Compound  Case  Functional  Remark  Shortest O-Al bond distance [Å]  Distance from O to its farthest bonded Al neighbor [Å]  Surface–adsorbate O–Hf bond length [Å]
bare α-Al2O3(0001)  surface O atom (bonded to 3 Al, and to Hf of the adsorbate; level with the adsorbate-free surface's top heavy atom; one of 3 alike) beside intact adsorbed HfI4, coverage 0.73 per nm²  r2SCAN+rVV10  at best metastable, as a reacted form is lower  1.82  2.11  2.08